Compound, Symmetry, System, Method, Remark, ⁹¹Zr dipolar hyperfine term T (A∥ = a_iso + 2T) [MHz]
HfZrO4 (HZO), Pc, "complex formed by a silicon substitutional on hafnium and a vacant oxygen site, polar orthorhombic phase, Hf and Zr in alternate (001) planes, charge +1, spin 1/2, on the O site with 2 Hf and 2 Zr at a mean 2.19 Å, about C1 symmetry, nucleus: Zr with 6 O at 2.04 to 2.26 Å, 3.49 Å from the atom with the most spin", PBEsol on HSE06 geometries, "hardly checked against measurements for such a metal; this charge is never the stable one; the orbital term is left out, and may be large; the isotropic part lacks core polarization", -12.9
baddeleyite (zirconia), -, "complex formed by a strontium substitutional on zirconium and a vacant oxygen site, charge +1, spin 1/2, on the O site with 3 Zr at a mean 2.09 Å, about C1 symmetry, nucleus: Zr with 7 O at 2.04 to 2.19 Å, 2.17 Å from the atom with the most spin", PBEsol on HSE06 geometries, this charge is never the stable one; the isotropic part lacks core polarization, -0.62